First-principles data

Within PBE, Zn2NCl (P3m1) (remark: doubtful: it includes the strain energy of another functional's geometry) is found to have a formation energy of -0.27 eV per atom.

Within r²SCAN, rhombohedral BaBiO3 (remark: doubtful: it includes the strain energy of another functional's geometry) is found to have a formation energy of -2.03 eV per atom.

Within WC, MgHgZn2S4 (P3m1) (30% unlike-species pairs, P3m1 ordering) (remark: doubtful: it includes the strain energy of another functional's geometry) is found to have a formation energy of -0.79 eV per atom.

Within AM05, Ti2RuFeO6 (R3) is found to have a formation energy of -2.11 eV per atom.

Within PBE, Pb2HgS2Se (P3m1) is found to have a formation energy of -0.38 eV per atom.

Within PBE, MgZnO2 (P3m1) (38% unlike-species pairs, P3m1 ordering) (remark: doubtful: it includes the strain energy of another functional's geometry) is found to have a formation energy of -1.94 eV per atom.

Within PBEsol, CrMn2Te3 (C2/m) is found to have a formation energy of -0.01 eV per atom.

Within rSCAN, W3Mo5 (Cmm2) (remark: doubtful: it includes the strain energy of another functional's geometry) is found to have a formation energy of 0.01 eV per atom.